First-principles data

Task: estimate the HSE06 hybrid DFT result for Sb_N in beta-Si3N4 (charge -1, spin 1/2, on the N site with 3 Si at a mean 1.74 Å, about Cs symmetry, nucleus: Si with 3 N at 1.76 to 1.83 Å and 1 Sb at 2.36 Å, with the most spin) (remark: this charge is never the stable one).
Answer: local spin population from Voronoi analysis 0.339 electrons, site-projected net spin of s character (PAW sphere) 0.051 electrons, p-orbital spin population in the atom's PAW sphere 0.086 electrons and d-projected spin magnetization within the atom's PAW sphere 0.035 electrons

Q: What does optB86b-vdW give for a two-layer MoSe2/WSSe heterostack (bottom to top: MoSe2, then S-W-Se, on sites AbA BaB) (sites lettered from the bottom, anions in capitals, strained to a common lattice) (remark: not checked against measurements)?
A: The Ev vs. top-surface vacuum level is -4.721 eV and the conduction band minimum relative to the top vacuum level is -3.606 eV.